First-principles data

ScCu2Ga in No. 123 by PET-OMAD-S (machine-learned potential) -> lowest zone-center optical phonon frequency (negative if imaginary) 119.9 cm⁻¹